transition-state theory with Eckart tunneling on PBE0-D3(BJ)//ωB97X-D3(BJ) run on the gas-phase silylation Ir(hfac)(CO)2 + Si2H6 → Ir(SiH3)(CO)2 + SiH3OC(CF3)(CHC(CF3)(O)), hfac: hexafluoroacetylacetonate (remark: not checked against measurements) finished: log10 of the high-pressure-limit rate constant (cm³ molecule⁻¹ s⁻¹) at 100 °C = -25.0, log10 of the high-pressure-limit rate constant (cm³ molecule⁻¹ s⁻¹) at 200 °C = -22.9, log10 of the high-pressure-limit rate constant (cm³ molecule⁻¹ s⁻¹) at 300 °C = -21.5, log10 of the high-pressure-limit rate constant (cm³ molecule⁻¹ s⁻¹) at 400 °C = -20.5
transition-state theory with Eckart tunneling on PBE0-D3(BJ)//ωB97X-D3(BJ) run on homogeneous gas reaction in which BBr3 and SiH(CH3)3 swap ligands to yield BHBr2 and SiBr(CH3)3 (remark: not checked against measurements) finished: log10 of the high-pressure-limit rate constant (cm³ molecule⁻¹ s⁻¹) at 100 °C = -19.2, log10 of the high-pressure-limit rate constant (cm³ molecule⁻¹ s⁻¹) at 200 °C = -18.3, log10 of the high-pressure-limit rate constant (cm³ molecule⁻¹ s⁻¹) at 300 °C = -17.6, log10 of the high-pressure-limit rate constant (cm³ molecule⁻¹ s⁻¹) at 400 °C = -17.2
transition-state theory with Eckart tunneling on r2SCAN-D4//ωB97X-D3(BJ) run on protonolysis reaction Ti(OH)Br3(g) + H2O(g) → Ti(OH)2Br2(g) + HBr(g) (remark: the same calculation in ωB97M-V missed its lab check on rates) finished: log10 of the high-pressure-limit rate constant (cm³ molecule⁻¹ s⁻¹) at 100 °C = -17.3, log10 of the high-pressure-limit rate constant (cm³ molecule⁻¹ s⁻¹) at 200 °C = -16.5, log10 of the high-pressure-limit rate constant (cm³ molecule⁻¹ s⁻¹) at 300 °C = -16.0, log10 of the high-pressure-limit rate constant (cm³ molecule⁻¹ s⁻¹) at 400 °C = -15.5
transition-state theory with Eckart tunneling on ωB97M-V//ωB97X-D3(BJ) run on protonolysis reaction TiBr3I(g) + HI(g) → TiBr2I2(g) + HBr(g) (remark: this method missed its lab check on rates) finished: log10 of the high-pressure-limit rate constant (cm³ molecule⁻¹ s⁻¹) at 100 °C = -23.5, log10 of the high-pressure-limit rate constant (cm³ molecule⁻¹ s⁻¹) at 200 °C = -21.3, log10 of the high-pressure-limit rate constant (cm³ molecule⁻¹ s⁻¹) at 300 °C = -19.7, log10 of the high-pressure-limit rate constant (cm³ molecule⁻¹ s⁻¹) at 400 °C = -18.6
transition-state theory with Eckart tunneling on r2SCAN-D4//ωB97X-D3(BJ) run on the gas-phase ligand exchange ScBr3 + SiH2Cl2 → ScHBr2 + SiHBrCl2 (remark: not checked against measurements; in ωB97M-V at 300 °C it's limited by the products' separation, so only an upper bound) finished: log10 of the high-pressure-limit rate constant (cm³ molecule⁻¹ s⁻¹) at 100 °C = -28.3, log10 of the high-pressure-limit rate constant (cm³ molecule⁻¹ s⁻¹) at 200 °C = -24.0, log10 of the high-pressure-limit rate constant (cm³ molecule⁻¹ s⁻¹) at 300 °C = -21.1, log10 of the high-pressure-limit rate constant (cm³ molecule⁻¹ s⁻¹) at 400 °C = -19.2
transition-state theory with Eckart tunneling on PBE0-D3(BJ)//ωB97X-D3(BJ) run on protonolysis reaction Ti(CH3O)F3(g) + CH3OH(g) → Ti(CH3O)2F2(g) + HF(g) (remark: the same calculation in ωB97M-V missed its lab check on rates) finished: log10 of the high-pressure-limit rate constant (cm³ molecule⁻¹ s⁻¹) at 100 °C = -17.2, log10 of the high-pressure-limit rate constant (cm³ molecule⁻¹ s⁻¹) at 200 °C = -16.5, log10 of the high-pressure-limit rate constant (cm³ molecule⁻¹ s⁻¹) at 300 °C = -16.1, log10 of the high-pressure-limit rate constant (cm³ molecule⁻¹ s⁻¹) at 400 °C = -15.8
transition-state theory with Eckart tunneling on PBE0-D3(BJ)//ωB97X-D3(BJ) run on homogeneous gas reaction in which NiCl2 and GeH4 swap ligands to yield NiHCl and GeH3Cl (remark: not checked against measurements) finished: log10 of the high-pressure-limit rate constant (cm³ molecule⁻¹ s⁻¹) at 100 °C = -20.4, log10 of the high-pressure-limit rate constant (cm³ molecule⁻¹ s⁻¹) at 200 °C = -18.5, log10 of the high-pressure-limit rate constant (cm³ molecule⁻¹ s⁻¹) at 300 °C = -17.3, log10 of the high-pressure-limit rate constant (cm³ molecule⁻¹ s⁻¹) at 400 °C = -16.4
transition-state theory with Eckart tunneling on PW6B95-D3(BJ)//ωB97X-D3(BJ) run on gas-phase ligand exchange via proton transfer Al(CH3)2Cl + CH3C(O)OH → Al(CH3C(O)O)(CH3)Cl + CH4 (remark: the same calculation in ωB97M-V missed its lab check on rates; in ωB97M-V at 300 °C it's limited by collisions, so only an upper bound; overstated, as the saddle lies below the reactants) finished: log10 of the high-pressure-limit rate constant (cm³ molecule⁻¹ s⁻¹) at 100 °C = -9.4, log10 of the high-pressure-limit rate constant (cm³ molecule⁻¹ s⁻¹) at 200 °C = -9.4, log10 of the high-pressure-limit rate constant (cm³ molecule⁻¹ s⁻¹) at 300 °C = -9.4, log10 of the high-pressure-limit rate constant (cm³ molecule⁻¹ s⁻¹) at 400 °C = -9.7
transition-state theory with Eckart tunneling on ωB97M-V//ωB97X-D3(BJ) run on the gas-phase abstraction SiCl4 + GeH3 → SiCl3 + GeH3Cl finished: log10 of the high-pressure-limit rate constant (cm³ molecule⁻¹ s⁻¹) at 100 °C = -25.1, log10 of the high-pressure-limit rate constant (cm³ molecule⁻¹ s⁻¹) at 200 °C = -22.4, log10 of the high-pressure-limit rate constant (cm³ molecule⁻¹ s⁻¹) at 300 °C = -20.6, log10 of the high-pressure-limit rate constant (cm³ molecule⁻¹ s⁻¹) at 400 °C = -19.4
transition-state theory with Eckart tunneling on ωB97M-V//ωB97X-D3(BJ) run on the gas-phase ligand exchange WOF4 + GeH4 → WH(O)F3 + GeH3F (remark: not checked against measurements) finished: log10 of the high-pressure-limit rate constant (cm³ molecule⁻¹ s⁻¹) at 100 °C = -28.2, log10 of the high-pressure-limit rate constant (cm³ molecule⁻¹ s⁻¹) at 200 °C = -25.0, log10 of the high-pressure-limit rate constant (cm³ molecule⁻¹ s⁻¹) at 300 °C = -22.9, log10 of the high-pressure-limit rate constant (cm³ molecule⁻¹ s⁻¹) at 400 °C = -21.4
transition-state theory with Eckart tunneling on PW6B95-D3(BJ)//ωB97X-D3(BJ) run on protonolysis reaction GaH2F(g) + H2(g) → GaH3(g) + HF(g) (remark: the same calculation in ωB97M-V missed its lab check on rates) finished: log10 of the high-pressure-limit rate constant (cm³ molecule⁻¹ s⁻¹) at 100 °C = -26.3, log10 of the high-pressure-limit rate constant (cm³ molecule⁻¹ s⁻¹) at 200 °C = -23.3, log10 of the high-pressure-limit rate constant (cm³ molecule⁻¹ s⁻¹) at 300 °C = -21.3, log10 of the high-pressure-limit rate constant (cm³ molecule⁻¹ s⁻¹) at 400 °C = -19.9
transition-state theory with Eckart tunneling on PW6B95-D3(BJ)//ωB97X-D3(BJ) run on gas-phase protolysis Rh(CH2CHCHCH2)Cp + CH3OH → Rh(CH2CHCHCH2)(CH3O) + CpH (remark: the same calculation in ωB97M-V missed its lab check on rates) finished: log10 of the high-pressure-limit rate constant (cm³ molecule⁻¹ s⁻¹) at 100 °C = -34.5, log10 of the high-pressure-limit rate constant (cm³ molecule⁻¹ s⁻¹) at 200 °C = -30.2, log10 of the high-pressure-limit rate constant (cm³ molecule⁻¹ s⁻¹) at 300 °C = -27.4, log10 of the high-pressure-limit rate constant (cm³ molecule⁻¹ s⁻¹) at 400 °C = -25.4